First-principles data

r2SCAN with a full core hole gives an O atom (neighbours Ga at 1.90 Å (which has 4 O), In at 2.18 Å (5 O), In at 2.23 Å (6 O), In at 2.56 Å (6 O)) in amorphous InGaZnO4 (defect-free, quenched sample 5, 1 eV broadening, energy scale calibrated to ZnO's measured peak) (remark: such values missed their lab check; a learned potential made the glass) an O K-edge absorption threshold (taken at a cross-section of 0.25 Mb) of 532.01 eV, a spectral centroid Ec of the oxygen K-edge absorption in the range 528 to 548 eV of 538.19 eV, a photon energy of the 1st of 2 absorption maxima at the oxygen K edge of 533.3 eV and an O K-edge photoabsorption peak location (no. 2 of 2) of 538.7 eV.